Arsenic on the nitrogen site in wurtzite AlN (P6_3mc) (charge +3, spin 1/2, about C1 symmetry, nucleus: Al with 3 N at 1.83 to 1.87 Å and 1 As at 2.28 Å, 2.28 Å from the atom with the most spin) was studied in HSE06 (remark: the isotropic part lacks core polarization), where its smallest-magnitude principal value of the ²⁷Al hyperfine tensor equals -14.0 MHz, its aluminum-27 A-tensor principal value ranked second by magnitude equals -14.3 MHz and its aluminum-27 A-tensor principal value with the largest magnitude equals -14.5 MHz. Within HSE06, Ge on Al's site next to a vacancy of Al in α-Al2O3 (R-3c) (charge +1, spin 3/2, about C3 symmetry, nucleus: Al with 6 O at 1.84 to 1.99 Å, 1.87 Å from the atom with the most spin, mean of 3 alike) (remark: a state with opposed spins is lower; the ground state is unsure; the isotropic part lacks core polarization) is found to have a smallest-magnitude principal value of the ²⁷Al hyperfine tensor of -5.70 MHz, an aluminum-27 A-tensor principal value ranked second by magnitude of -6.79 MHz and an aluminum-27 A-tensor principal value with the largest magnitude of -7.20 MHz. Aluminum on the silicon site in hafnon (HfSiO4) (charge +1, spin 1, about C2 symmetry, nucleus: Al with 4 O at 1.68 to 1.79 Å, part of the defect, 1.79 Å from the atom with the most spin) was studied in HSE06 (remark: a lower, rearranged state exists; the isotropic part lacks core polarization), where its smallest-magnitude principal value of the ²⁷Al hyperfine tensor equals -20.7 MHz, its aluminum-27 A-tensor principal value ranked second by magnitude equals -22.5 MHz and its aluminum-27 A-tensor principal value with the largest magnitude equals -23.8 MHz. Al on Zr's site in monoclinic ZrO2 (P21/c) (charge +1, spin 1, about C1 symmetry, nucleus: Al with 6 O at 1.85 to 2.10 Å, part of the defect, 2.1 Å from the atom with the most spin) was studied in HSE06 (remark: a lower, rearranged state exists; the isotropic part lacks core polarization), where its smallest-magnitude principal value of the ²⁷Al hyperfine tensor equals -6.75 MHz, its aluminum-27 A-tensor principal value ranked second by magnitude equals -7.76 MHz and its aluminum-27 A-tensor principal value with the largest magnitude equals -8.33 MHz. Within HSE06, Al on Si's site next to Au on Si's site in diamond cubic Si (Fd-3m) (charge -1, spin 1/2, about Cs symmetry, nucleus: Al with 3 Si at 2.43 to 2.44 Å and 1 Au at 2.53 Å, part of the defect, 3.77 Å from the atom with the most spin) (remark: the isotropic part lacks core polarization) is found to have a smallest-magnitude principal value of the ²⁷Al hyperfine tensor of -10.2 MHz, an aluminum-27 A-tensor principal value ranked second by magnitude of -11.0 MHz and an aluminum-27 A-tensor principal value with the largest magnitude of -12.7 MHz.